- clean (0001)-oriented α-Al2O3 slab, reaction AlCl3* + TMEDA(g) → AlCl3(TMEDA)* (TMEDA = tetramethylethylenediamine) at a top Al atom (originally bonded to 3 O), surface unit cell of 1.37 nm²: HSE06-D3(BJ)//r²SCAN+rVV10 (remark: not checked against measurements; a state may be metastable) reaction energy of the ligand's uptake 0.16 eV
- bare bixbyite Y2O3(111), reaction YCl3(THF)* + THF(g) → YCl3(THF)2* at a top Y atom (originally bonded to 5 O), 1.94 nm² cell: ωB97M-V//r²SCAN+rVV10 (remark: not checked against measurements; a state may be metastable) reaction energy of the ligand's uptake -0.66 eV